Computed values

When the recoil ejection of H from the surface of GaN(0001), with H on three in four of the top Ga atoms (topmost H, bonded to 1 surface Ga atom, initial velocity along the outward normal, 1.05 nm² supercell, T = 0 K) is calculated with HSE06 on r²SCAN geometries (remark: not checked against measurements), the frozen-atom removal energy (to take neutral H far away with every atom frozen) is 3.50 eV.
When one I atom captured by the Ir monovacancy in IrAl [Pm-3m] (I coordinated by 8 Al and 6 Ir, vacancy formation energy included, I referenced to I2 gas and removed Ir to elemental Ir) is calculated with DFT-r2SCAN (remark: not checked against measurements; the real crystal is probably full of vacancies, unlike this ideal one), the solution energy (without zero-point energy) is 8.70 eV and the solution energy (with zero-point energy) is 8.72 eV.
We ran r²SCAN on HSE06 geometries on Cl on O's site next to Ga on Zr's site in monoclinic ZrO2 [P21/c] (charge -1, spin 1/2, on the O site with 3 Zr at a mean 2.09 Å, about C1 symmetry, nucleus: Zr with 7 O at 2.03 to 2.32 Å, 3.97 Å from the atom with the most spin) (remark: hardly checked against measurements for such a metal; this charge is never the stable one; much of the isotropic part may be the PAW potential's error; the isotropic part is numerically unsure by about 3 MHz; the orbital term is left out, and may be large; the isotropic part lacks core polarization; in a test radical the isotropic part was over 25% off the all-electron value) and found that its isotropic ⁹¹Zr hyperfine coupling a is 5.50 MHz.
We ran r²SCAN on r²SCAN+rVV10 geometries on an unsupported (101) thin film of I41/amd anatase TiO₂ with a thickness of 6 metal-atom layers ((2×1) surface supercell, unpassivated, 1 La_Ti + 1 F_O per 39 Å², dopants in the top cation layer) (remark: not checked against measurements) and found that its solution energy (taking up hexagonal La2O3 and HF and giving off rutile TiO2 and H2O) is -0.812 eV per La and its change on doping in the vacuum-level step (face near the dopants minus far face) is -2.03 eV.
When a substrate-free layer, 0.62 nm thick, parallel to the (110) plane of CoSi (cobalt monosilicide) [P2₁3] (12 layers, Si on both surfaces, cut plane 0.58 Å above the next Co/Si layer, 3.7 F per nm² as an ordered adlayer on the top surface, 300 K, current in the [1-10] direction) is calculated with RPBE on rescaled r²SCAN geometries (remark: not checked against measurements; functionals differ widely on its moments), the ballistic conductance per width is 2.14 G₀/nm, the ballistic conductance per cross-sectional area is 0.264 ×10¹⁵ S/m², the ratio to the bulk's ballistic conductance per area is 3.49, the ratio to the bulk's conductivity (at the same constant relaxation time) is 3.85, the share of the ballistic conductance in the majority spin channel is 74 % and the ratio to the clean film's ballistic conductance (along the same crystal direction) is 0.773.
When a shorted capacitor of polar (Pca21) ZrO2 (111) between Ru(0001) electrodes (6 cation planes thick, hcp Ru strained to fit the film, abrupt single-domain model, polarization counted from cubic fluorite, with 1/2 O removed and 1/2 F added for each outermost cation at its top interface, polarized toward the top interface) is calculated with PBEsol on r²SCAN+rVV10 geometries (remark: not checked against measurements; includes any change in the interface's reconstruction), the energy change from the stoichiometric interface (relative to O2 and F2 at 0 K, uncorrected) is -0.16 eV per O replaced.
We ran PBEsol ΔSCF on r²SCAN+rVV10 geometries on a surface O atom (bonded to 2 Ga, and to Hf of the adsorbate; 0.1 Å below the adsorbate-free surface's top heavy atom) beside the adsorbed product of the step Hf(NMe2)4 → Hf(NMe2)3* + NMe2* on clean β-Ga₂O₃(010) slab (coverage = 0.73/nm2) (remark: its lab check passed, but had no case like this; the surface is metastable, as it has a lower form; the product may have lower forms) and found that its core-level O 1s binding energy (from the vacuum level of the adsorbate-free surface, calibrated to one measured line) is 536.88 eV and its core-level O 1s binding-energy shift (relative to the substrate's own line) is 0.46 eV.
We ran r²SCAN+rVV10 on a substrate-free HfO₂ film with a thickness of 6 cation layers, cut parallel to the (010) plane of the polar Pca21 crystal (polar axis c, 2×1 cell, bare, doped with 1 Si for Hf per 53 Å² cell, dopants in the second cation layer at the face with the higher vacuum level before doping) (remark: not checked against measurements) and found that its solution energy (taking up α-cristobalite and giving off monoclinic HfO2) is 0.570 eV per Si and its change on doping in the vacuum-level step (face with the higher vacuum level before doping minus face with the lower vacuum level before doping) is -0.28 eV.
When an added O atom (bonded to 2 Ti at 2.01 to 2.20 Å and 2 Zr at 2.18 to 2.28 Å; 1.5 Å into the orthorhombic Hf0.5Zr0.5O2 from the electrode's outer plane that the polarization points away from) at interstitial O (1.5 Å into the orthorhombic Hf0.5Zr0.5O2 from the electrode's outer plane that the polarization points away from) in a stack of orthorhombic Hf0.5Zr0.5O2 between TiN(111) electrodes with 5.6 more O per nm² is calculated with PBEsol ΔSCF on r²SCAN geometries (remark: atoms' shifts narrowly missed their lab check; one small model of the interface; the oxide has a head-to-head domain wall; includes a wider rearrangement of the stack; atoms move off their sites; the shift's zero is unsure by a few tenths of an eV), the core-level O 1s binding-energy shift (relative to the mean line 3 to 5.5 Å from the metal in the orthorhombic Hf0.5Zr0.5O2 without the defect) is -1.16 eV, the initial-state part of the O 1s shift (relative to the mean line 3 to 5.5 Å from the metal in the orthorhombic Hf0.5Zr0.5O2 without the defect) is -0.61 eV and the final-state (screening) part of the O 1s shift (relative to the mean line 3 to 5.5 Å from the metal in the orthorhombic Hf0.5Zr0.5O2 without the defect) is -0.55 eV.
We ran PBEsol on rescaled r²SCAN geometries on one B atom captured by the W monovacancy in WN (tungsten mononitride) [Pm-3m] (B coordinated by 3 N) (remark: not checked against measurements) and found that its binding energy of interstitial B to the vacancy (positive if they attract, without zero-point energy) is 0.97 eV and its binding energy of interstitial B to the vacancy (positive if they attract, with zero-point energy from r2SCAN) is 0.97 eV.
We ran HSE06 at r²SCAN's lattice on phosphorus replacing silicon neighboring boron replacing silicon in 3C-silicon carbide (3C polytype, charge 0, Cs symmetry, local vibrational mode: the 2nd highest of 4, mostly of atoms other than the defect's P and B, in a phonon gap) (remark: its lab check passed, but had no case like this) and found that its harmonic wavenumber is 723 cm-1.
We ran r²SCAN+rVV10 on a t-Hf₀.₅Zr₀.₅O₂ (101) slab in vacuum (P42/nmc, 6 cation layers) (indexed on a 3.6 × 3.6 × 5.2 Å cell, Hf and Zr in alternate planes, with 2 H2O taken up on each face, doped with 2 La for Hf and 1 O vacancy per 45 Å² cell, dopants in the second cation layer at the face with the higher vacuum level before doping) (remark: not checked against measurements; sensitive to the arrangement of H; the k-mesh can miss a band edge) and found that its ionisation energy (face with the higher vacuum level before doping) is 6.84 eV, its ionisation energy (face with the lower vacuum level before doping) is 5.94 eV, its electron affinity (face with the higher vacuum level before doping) is 3.23 eV, its electron affinity (face with the lower vacuum level before doping) is 2.32 eV and its calculated band gap (counting any surface states) is 3.62 eV.
When an O atom (bonded to 3 Ga; 3.04 Å from the defect) at an O vacancy (charge +2; the missing O was bonded to 3 Ga; nearest metals Ga at 1.9 Å, Ga at 2.1 Å, Ga at 2.4 Å, Ga at 3.3 Å and Ga at 3.3 Å) in amorphous oxide with a metal composition of In:Ga:Zn = 1:3:2 is calculated with HSE06 on r²SCAN geometries (remark: such values missed their lab check; a learned potential made the glass; includes a lasting rearrangement of the glass), the quadrupole coupling C_Q of ¹⁷O is 4.90 MHz.
We ran DFT-r2SCAN on an O atom (bonded to 2 In and 1 Zn; to 2 In, 1 Ga and 1 Zn without the defect; 2.67 Å from the defect) at an O vacancy holding two H (charge +2; as one H on metal and a hydroxyl; the missing O was bonded to 2 In and 1 Ga; nearest metals Ga at 1.7 Å, In at 2.3 Å, In at 2.9 Å, In at 3.3 Å and Zn at 3.4 Å) in amorphous oxide with a metal composition of In:Ga:Zn = 3:1:1 (remark: such values missed their lab check; a learned potential made the glass; includes a lasting rearrangement of the glass) and found that its quadrupole coupling C_Q of ¹⁷O is 3.89 MHz and its field-gradient asymmetry η is 0.46.
When the step HCOOH* + O* → HCOO* + OH* on Ru(0001) with a preadsorbed O coverage of 5.9 nm⁻² (cell cross-section 1.02 nm^2) is calculated with harmonic transition-state theory on rev-vdW-DF2 (remark: this method missed its lab check on clean surfaces' barriers), the log10 of the forward rate constant in s⁻¹ (200 °C, per site at unit coverages) is 10.8, the log10 of the forward rate constant in s⁻¹ (300 °C, per site at unit coverages) is 11.1, the log10 of the forward rate constant in s⁻¹ (400 °C, per site at unit coverages) is 11.4 and the log10 of the backward rate constant in s⁻¹ (300 °C, per site at unit coverages) is 8.4.
When the cleavage of the Si–N bond of the silicon nitride cluster model Si(OH)₃-NHSi(NH₂)₃ by H₃PO₄ in aqueous solution (3 additional explicit H₂O, etchant at 1 mol L⁻¹, associative reaction path) is calculated with PBE0-D3(BJ)/SMD//B3LYP-D4 (remark: this method missed its lab check), the Gibbs energy of the reactant complex relative to the separated reactants (25 °C) is -30.3 kJ/mol, the Gibbs energy of the first transition state relative to the separated reactants (Si-O forms, 25 °C) is 30.5 kJ/mol, the Gibbs energy of the intermediate relative to the separated reactants (adduct, 25 °C) is -9.1 kJ/mol and the Gibbs energy of the product complex relative to the separated reactants (25 °C) is -61.8 kJ/mol.
We ran HSE06-D3(BJ)//r²SCAN+rVV10 with a CCSD(T) cluster correction on the reaction O-H* + AlMe3 → O-AlMe2* + CH4 (first ligand exchange) on α-cristobalite SiO₂(101) bearing 2.4 OSiMe3 groups and 2.4 OH groups per nm² (slab area 1.63 nm² per cell) (remark: r2SCAN+rVV10 missed its lab check on barriers; includes a rearrangement after desorption) and found that its overall barrier (largest rise from any state to a later one, desorption included) is 0.67 eV.
We ran LAK on r²SCAN geometries on an O atom (bonded to 1 In, 1 Ga and 1 Zn; 3.33 Å from the defect) at an O vacancy with one H 3.6 Å away (charge -1; as H on metal; the missing O was bonded to 2 In and 1 Zn; the metals nearest to the vacant site are Zn at 1.4 Å, Ga at 1.5 Å, In at 2.4 Å, Zn at 2.9 Å and Zn at 3.5 Å) in amorphous InGaZnO₄ generated with a cooling rate of 3 K/ps (remark: such values missed their lab check; a learned potential made the glass; metals trap two of the electrons, and in HSE06 such forms are almost never as stable as charge +1) and found that its quadrupole coupling C_Q of ¹⁷O is 4.76 MHz.
We ran LAK on r²SCAN geometries on an In atom (bonded to 6 O; 3.62 Å from the defect) at interstitial H (charge -1; as H on metal; nearest metals In at 1.8 Å, In at 2.0 Å, In at 3.0 Å, In at 3.4 Å and Ga at 3.5 Å) in amorphous ternary oxide containing indium and gallium in a mole ratio of 2 to 1 (remark: such values missed their lab check, which had only other elements; a learned potential made the glass; usually not the lowest form at this charge; includes a lasting rearrangement of the glass) and found that its quadrupole coupling C_Q of ¹¹⁵In is -172 MHz.
When nitrogen replacing oxygen neighboring lanthanum replacing hafnium in monoclinic hafnium oxide (charge -1, spin 1/2, on the O site with 4 Hf at a mean 2.20 Å, about C1 symmetry, nucleus: N with 3 Hf at 2.17 to 2.24 Å and 1 La at 2.42 Å, part of the defect and with the most spin) is calculated with DFT-HSE06 (remark: this charge is never the stable one), the net p spin on the atom (in its PAW sphere) is 0.519 electrons.
We ran r²SCAN on HSE06 geometries on carbon replacing nitrogen neighboring antisite boron on the nitrogen sublattice in h-boron nitride [P6₃/mmc] (at the measured lattice, charge 0, spin 1/2, about C1 symmetry, nucleus: B with 2 N at 1.43 to 1.45 Å and 1 C at 1.54 Å, 2.56 Å from the atom with the most spin) (remark: in a test radical the isotropic part was over 25% off the all-electron value) and found that its isotropic ¹¹B hyperfine coupling a is 12.1 MHz and its axial ¹¹B hyperfine coupling b (A∥ = a + 2b) is 2.15 MHz.
We ran PW6B95-D3(BJ)//ωB97X-D3(BJ) on the gas-phase silylation SiH3N(CH3)2 + Si2Cl6 → SiH3SiCl3 + SiCl3N(CH3)2 (remark: not checked against measurements) and found that its activation enthalpy at 298 K (from separated reactants, singlet path) is 102.4 kJ/mol.
We ran r²SCAN+rVV10 on the band of the antisymmetric N-C stretch of CH2 bonded to C and N (mixed with the rock of CH3 bonded to C; rock of CH2 bonded to C and N; 6 modes per cell) at the reacting site after the step Si-H* + Hf(NEt2)4 → Si-Hf(NEt2)3* + HNEt2 on dimerized Si(100) slab (2×1 reconstruction, one terminal H per dimer atom) (supercell cross-section 1.2 nm²) (remark: not checked against measurements; the product may have lower forms) and found that its infrared intensity (per cell, field normal to the surface) is 54 km/mol.
When a Si DB (three O back bonds) with the DB atom replaced by Al near the interface of SiO₂ on the (0001) and (000-1) faces of 4H-SiC (in a-SiO₂ 4.6 Å from interface 1, the Si-face 4H-SiC(0001)/a-SiO₂ interface) is calculated with DFT-HSE06 (remark: one site in one model; shallow levels aren't counted), the stable charge across the gap of 4H-SiC is 0.00 e.
We ran binary-encounter-Bethe (BEB) theory on G0W0 levels//ωB97X-D3(BJ) on gaseous CoCp(OH2) (name: aqua(cyclopentadienyl)cobalt) (remark: not checked against measurements) and found that its peak total electron-impact ionization cross section is 20.9 Å² and its electron energy at the peak of the ionization cross section is 80 eV.
When a Zn atom (bonded to 5 O at 2.02 to 2.14 Å) in amorphous oxide with a metal composition of In:Ga:Zn = 1:4:1 (defect-free, melt-quenched sample 5) is calculated with DFT-r2SCAN (remark: such values missed their lab check; a learned potential made the glass), the quadrupole coupling C_Q of ⁶⁷Zn is 17.6 MHz and the field-gradient asymmetry η is 0.68.
When gaseous WOS2 (name: oxodisulfidotungsten) is calculated with binary-encounter-Bethe (BEB) theory on G0W0 levels//ωB97X-D3(BJ) (remark: not checked against measurements), the total electron-impact ionization cross section at 70 eV is 14.4 Å², the total electron-impact ionization cross section at 100 eV is 13.7 Å², the total electron-impact ionization cross section at 200 eV is 10.6 Å², the total electron-impact ionization cross section at 500 eV is 6.15 Å² and the total electron-impact ionization cross section at 1000 eV is 3.70 Å².
When an ordered monolayer of the carboxylic acid C12H24O2 (R-COOH → RCOO* + ½ H2, R = undecyl) on bare Ta(110) substrate (2-molecule cell, 5.21 molecules/nm²) is calculated with optB88-vdW on rev-vdW-DF2 geometries (remark: not checked against measurements; a carboxylate has bent over, and binds through its carbon too), the reaction energy per molecule (from the uncoated surface and the gas, negative if favourable) is -4.38 eV.
When the band of the symmetric Si-N stretch of NH bonded to two Si (mixed with the motion of the slab's own bonds; one mode per cell) at the reacting site after the step N-H* + SiCl4 → N-SiCl3* + HCl on (0001)-oriented β-Si₃N₄ with 6.0 NH₂ and 6.0 NH surface species per nm² (supercell cross-section 1.5 nm²) is calculated with r²SCAN+rVV10 (remark: the product may have lower forms; less sure, as it couples to atoms that were held), the share of the named motion in the band is 55 %.
We ran RPBE on rescaled r²SCAN geometries on one B atom captured by the Zr monovacancy in ZrC (zirconium carbide) [Fm-3m] (B coordinated by 4 C, host C off-site, including the vacancy formation energy, μ_B from α-rhombohedral B, μ_Zr of elemental Zr) (remark: not checked against measurements) and found that its solution energy (without zero-point energy) is 5.90 eV.
We ran r²SCAN with half a core hole on an O atom (of a hydroxyl; neighbours In at 2.26 Å (which has 6 O), In at 2.30 Å (5 O), In at 2.33 Å (6 O); H at 1.007 Å; 1.01 Å from the defect) at interstitial H (charge +1; as a hydroxyl; nearest metals In at 2.6 Å, In at 2.7 Å, In at 2.8 Å, In at 2.9 Å and In at 3.0 Å) in amorphous ternary oxide containing indium and zinc in a mole ratio of 5 to 1 (broadening = 1 eV, energy calibrated to expt. ZnO peak) (remark: such values missed their lab check; a learned potential made the glass) and found that its onset of the O K-edge absorption (where the cross-section reaches 0.25 Mb) is 532.57 eV, its centroid of the O K-edge absorption (over 528 to 548 eV) is 539.70 eV, its peak energy of the O K-edge absorption (1st of 3 peaks) is 534.4 eV, its peak energy of the O K-edge absorption (2nd of 3 peaks) is 541.1 eV and its peak energy of the O K-edge absorption (3rd of 3 peaks) is 544.7 eV.
We ran G0W0@ωB97X-D3(BJ)//ωB97X-D3(BJ) on gaseous Sn(hmds)2 (name: bis(bis(trimethylsilyl)amido)tin) (remark: not checked against measurements) and found that its binding energy of occupied level 8 (counted from the highest, with levels of like energy grouped) is 11.3 eV, its binding energy of occupied level 9 (counted from the highest, with levels of like energy grouped) is 11.6 eV, its binding energy of occupied level 10 (counted from the highest, with levels of like energy grouped) is 12.0 eV, its binding energy of occupied level 11 (counted from the highest, with levels of like energy grouped) is 13.3 eV, its binding energy of occupied level 12 (counted from the highest, with levels of like energy grouped) is 13.5 eV and its binding energy of occupied level 13 (counted from the highest, with levels of like energy grouped) is 14.0 eV.